DFT results

When GeV2MoO10 [P21] is calculated with r²SCAN+U, the enthalpy of formation is -2.08 eV atom⁻¹.

When the H interstitial in LiBeSb [F-43m] is calculated with r²SCAN+rVV10, the E_b of one added H atom is -1.24 eV, the ΔV on adding one H atom is 11.9 Å^3 and the Δμ_tot of the cell upon incorporation of a single H atom is 0.60 Bohr magnetons.

When La4TiO4Se4 [C2/m] is calculated with DFT-HSE06, the mean atomic volume is 22.0 Å^3/atom.

We ran DFT-r2SCAN on ScPd2Zn [I4/mmm] and found that its shear modulus μ is 52 GPa and its Young's modulus of elasticity is 139 GPa.

We ran DFT-HSE06 on RbAg2I3 [Pnma] and found that its calculated minimum vertical gap between the valence and conduction bands is 3.25 eV.

We ran r²SCAN+rVV10 on NaOH·H2O [P-1] and found that its shear modulus μ is 17 GPa and its Young's modulus of elasticity is 43 GPa.

We ran a learned potential, on a structure that the potential relaxed and DFT didn't on Re5B6 [P63/mmc] and found that its MLIP-relaxed volume (no DFT relaxation) is 10.04 Å^3/atom, its ΔE_f with both energy and relaxation from an ML potential instead of DFT is -0.345 eV atom⁻¹ and its machine-learned force field energy above the hull of competing phases (MLFF-optimised geometry, not optimised by DFT) is -3 meV per atom.

When Ti3W [Fm-3m] is calculated with DFT-r2SCAN, the enthalpy of formation is 0.06 eV atom⁻¹.

When HoGaO3 [Pnma] is calculated with DFT-r2SCAN, the shear modulus μ is 96 GPa and the Young's modulus of elasticity is 250 GPa.

We ran DFT-r2SCAN on Sc3Hf4NbN8 [P4/mmm] and found that its net magnetic moment μ is 0.00 μB per atom.

We ran DFT-r2SCAN on Li6UHf2N6 [P-31m] and found that its density is 7.61 g cm⁻³, its energy relative to the most stable decomposition products is 36 meV per atom and its cohesive energy (E_coh) is 5.01 eV atom⁻¹.

We ran DFT-r2SCAN on V13S24 [C2/m] and found that its enthalpy of formation is -1.05 eV atom⁻¹.

When Ni2Cu4C [P-3m1] is calculated with DFT-r2SCAN, the mean atomic volume is 10.5 Å^3/atom.

When Ru3GeSi2 [Pmma] is calculated with DFT-r2SCAN, the net magnetic moment μ is 0.00 μB per atom.

In the lab, SiC (F-43m) shows a formation enthalpy of -64 kJ/mol, or -0.332 eV/atom (3C). When 3C-SiC [F-43m] is calculated with DFT-r2SCAN, the enthalpy of formation is -0.30 eV atom⁻¹.

When β-diniobium nitride is calculated with DFT-PBEsol, the net magnetic moment μ is 0.00 μB per atom.